Formula  Functional  Remark  Result
one K atom on free-standing 1L 1H-MoS$_{2}$ with a 21.8°-misoriented 5-7 tilt boundary with Mo-Mo bonds  r2SCAN+rVV10  not checked against measurements  E$_{b}$ for penetration through the sheet, from the landing site 7.75 eV
1T-HfS$_{2}$ monolayer, free-standing, with one top-side S point vacancy and one Ta atom  HSE06+rVV10 on r2SCAN+rVV10 geometries  not checked against measurements  ΔE‡ for downward passage through the sheet, relative to the landing site on the upper face 2.45 eV; permeation barrier through the sheet from the lower side, relative to the adsorption site where the atom lands 2.92 eV
single potassium atom on free-standing graphene with a V6 hexavacancy (one ring)  HSE06+rVV10 on r2SCAN+rVV10 geometries  not checked against measurements; leaving the opening costs more  E$_{b}$ for penetration through the sheet, from the landing site 0.07 eV
one ruthenium atom on an unsupported GaS monolayer with one sulfur vacancy on the upper side  RPBE on r2SCAN+rVV10 geometries  not checked against measurements; a trap on the path costs more to leave; from below, a trap on the path costs more to leave; the highest hop lies on one face, not in the crossing; leaving the opening costs more  ΔE‡ for downward passage through the sheet, relative to the landing site on the upper face 2.42 eV; permeation barrier through the sheet from the lower side, relative to the adsorption site where the atom lands 0.16 eV
Sr single atom on pristine 1T-phase PtS$_{2}$ monolayer, free-standing  r2SCAN+rVV10  not checked against measurements; assumes that the spin changes freely  E$_{b}$ for penetration through the sheet, from the landing site 3.86 eV; energy barrier for passing through the monolayer from its lowest-energy site 4.03 eV
Ti single atom on pristine 1T-phase TiS$_{2}$ monolayer, free-standing  RPBE on r2SCAN+rVV10 geometries  not checked against measurements  E$_{b}$ for penetration through the sheet, from the landing site 1.74 eV
one Na atom on free-standing monolayer 1H-WSe2 with a vacancy of one W and three of its Se neighbours (cut from the upper face)  r2SCAN+rVV10  not checked against measurements; leaving the opening costs more  ΔE‡ for downward passage through the sheet, relative to the landing site on the upper face 1.17 eV; permeation barrier through the sheet from the lower side, relative to the adsorption site where the atom lands 1.10 eV
single W atom on bicrystalline freestanding monolayer h-BN, 21.8° tilt boundary, 5-7 ring structure with N-N bonds  rev-vdW-DF2 on r2SCAN+rVV10 geometries  not checked against measurements; a trap on the path costs more to leave; from below, a trap on the path costs more to leave; the highest hop lies on one face, not in the crossing; assumes that the spin changes freely  ΔE‡ for downward passage through the sheet, relative to the landing site on the upper face 0.39 eV; permeation barrier through the sheet from the lower side, relative to the adsorption site where the atom lands 0.38 eV